Simulation summary

[HSE] Ti3RhZn2 (110) (space group P4mm), 4.4 Å film: density of states within about 0.2 eV of the Fermi level = 0.653 states/eV per atom
[r²SCAN] In4GaAlSb6 (space group C2), Tl substituting for In (site 1 of 4), 1 in 12 (remark: doubtful: the cells may differ in a second way, such as a distortion that only some of them made, so their differences needn't come from the stated change): substitution energy = 0.29 eV
[OFR2] TaV3Mo4 (space group Pmmm): density of states within about 0.4 eV of the Fermi level = 0.853 states/eV per atom
[BLYP+D3(BJ)] Ag2SeO4 (001) (space group Fddd), 6.3 Å film: ionization energy = 6.48 eV
[optPBE-vdW] TiCr2, film, in (10-10) orientation,, about 8 Å thick: work function = 4.21 eV
[GGA-PBEsol] LaCuO3 (space group R-3c), Mg_La defect, 1 in 8: lattice constant a = 5.431 Å, lattice constant c = 13.07 Å, mean distance from the doped site to its 9 nearest neighbours = 2.488 Å, change in volume per atom = -1.202 %
[r²SCAN] Ni6V6O19Cl2 (space group P1), far pair (remark: doubtful): net spin moment of the cell = 12 μB, largest spin moment on one atom = 1.667 μB
[N12] RbInBiH (space group R3m), V_H[0] defect, 32-atom cell, from the pure elements (remark: doubtful: it includes the strain energy of another functional's geometry): defect formation energy = 0.34 eV
[HSE06+BSE] Ta2SnO6 (space group C2/m): binding energy of the lowest direct exciton = 0.553 eV, energy of the lowest bright exciton = 3.249 eV, refractive index at 589 nm with excitons = 2.407; vs experiment: Ta2SnO6 (C2/c): refractive index 2.499 (at 589 nm, greatest principal value)
[MACE-MPA-0 (machine-learned potential)] Ag3PS4 (space group Pmn21), Bi substituting for P, 1 in 4: substitution energy = 1.30 eV
[DFT-LDA] MnSnSb2O8 (space group Cmmm) (remark: not the ground state): net moment = 0.40 μB/atom
[r²SCAN] BaMg6Zn4 (space group P-6m2), Mg_i[0] defect, 33-atom cell, from the pure elements: defect formation energy = 1.64 eV